Simulation summary

Within LDA, Mg and Ti co-doped wurtzite AlN (8.33% and 8.33% of cation sites, respectively) ((0001) film at -2% biaxial strain, one quasi-random Al40Mg4Ti4N48 cell) (remark: not checked against measurements) is found to have a static permittivity perpendicular to c (at fixed strain) of 8.66 and a static permittivity along c (at fixed strain) of 10.80.
Within GGA-PBEsol, AlN (wurtzite), Nd content 4.17% of cation sites (stress-free, one quasi-random Al46Nd2N48 cell) is found to have a static permittivity perpendicular to c (at fixed strain) of 8.87 and a static permittivity along c (at fixed strain) of 10.54.
AlN (wurtzite), In content 50% of cation sites (stress-free, one quasi-random Al24In24N48 cell) was studied in HSE, where its static permittivity perpendicular to c (at fixed strain) equals 9.49 and its static permittivity along c (at fixed strain) equals 10.85.
wurtzite AlN with B on 16.7% of the cation sites ((0001) film at +2% biaxial strain, one quasi-random Al40B8N48 cell) was studied in r²SCAN+rVV10 (remark: not checked against measurements), where its static permittivity perpendicular to c (at fixed strain) equals 10.22 and its static permittivity along c (at fixed strain) equals 10.24.
ZnO (wurtzite), Mg content 75% of cation sites (stress-free, one quasi-random Mg36Zn12O48 cell) was studied in GGA-PBEsol (remark: not checked against measurements), where its static permittivity perpendicular to c (at fixed strain) equals 6.39 and its static permittivity along c (at fixed strain) equals 7.77.
Mg and Si co-doped wurtzite AlN (16.7% and 16.7% of cation sites, respectively) ((0001) film at -2% biaxial strain, one quasi-random Al32Mg8Si8N48 cell) was studied in r²SCAN+rVV10 (remark: not checked against measurements), where its static permittivity perpendicular to c (at fixed strain) equals 7.76 and its static permittivity along c (at fixed strain) equals 9.07.
GaN (wurtzite), Yb content 16.7% of cation sites (stress-free, one quasi-random Ga40Yb8N48 cell) was studied in HSE (remark: not checked against measurements), where its static permittivity perpendicular to c (at fixed strain) equals 9.85 and its static permittivity along c (at fixed strain) equals 11.62.
Within r²SCAN, wurtzite GaN with Zn on 8.33% of the cation sites and Zr on 8.33% of the cation sites ((0001) film at 0% biaxial strain, one quasi-random Ga40Zn4Zr4N48 cell) (remark: not checked against measurements) is found to have a static permittivity perpendicular to c (at fixed strain) of 10.48 and a static permittivity along c (at fixed strain) of 13.07.
Within LDA, Ca and Si co-doped wurtzite GaN (25% and 25% of cation sites, respectively) (stress-free, one quasi-random Ga24Ca12Si12N48 cell) (remark: not checked against measurements) is found to have a static permittivity perpendicular to c (at fixed strain) of 11.74 and a static permittivity along c (at fixed strain) of 12.21.
wurtzite ZnO with In on 4.17% of the cation sites and compensating vacancies on 2.08% of the cation sites (stress-free, one quasi-random Zn45In2O48 cell) was studied in LDA (remark: not checked against measurements; the gap is narrow, which makes responses unsure), where its static permittivity perpendicular to c (at fixed strain) equals 9.74 and its static permittivity along c (at fixed strain) equals 11.61.
Within r²SCAN+rVV10, wurtzite Al0.75Sc0.25N with Ca on 4.17% of the cation sites and Zr on 4.17% of the cation sites (stress-free, one quasi-random Al32Sc12Zr2Ca2N48 cell) is found to have a static permittivity perpendicular to c (at fixed strain) of 9.62 and a static permittivity along c (at fixed strain) of 13.05.
Within r²SCAN, wurtzite GaN with In on 33.3% of the cation sites ((0001) film at -1% biaxial strain, one quasi-random Ga32In16N48 cell) (remark: not checked against measurements) is found to have a static permittivity perpendicular to c (at fixed strain) of 10.48 and a static permittivity along c (at fixed strain) of 11.80.
Ca and Hf co-doped wurtzite AlN (16.7% and 16.7% of cation sites, respectively) ((0001) film at -1% biaxial strain, one quasi-random Al32Ca8Hf8N48 cell) was studied in r²SCAN+rVV10 (remark: not checked against measurements), where its static permittivity perpendicular to c (at fixed strain) equals 9.57 and its static permittivity along c (at fixed strain) equals 12.10.
Within HSE, Al0.67Sc0.33N (wurtzite), In content 16.7% of cation sites (stress-free, one quasi-random Al24Sc16In8N48 cell) is found to have a static permittivity perpendicular to c (at fixed strain) of 9.69 and a static permittivity along c (at fixed strain) of 12.86.
Within r²SCAN+rVV10, Zn and Sn co-doped wurtzite AlN (25% and 25% of cation sites, respectively) (stress-free, one quasi-random Al24Zn12Sn12N48 cell) is found to have a static permittivity perpendicular to c (at fixed strain) of 10.22 and a static permittivity along c (at fixed strain) of 11.72.
Within LDA, wurtzite AlN with Zn on 12.5% of the cation sites and W on 4.17% of the cation sites (stress-free, one quasi-random Al40Zn6W2N48 cell) is found to have a static permittivity perpendicular to c (at fixed strain) of 9.35 and a static permittivity along c (at fixed strain) of 11.75.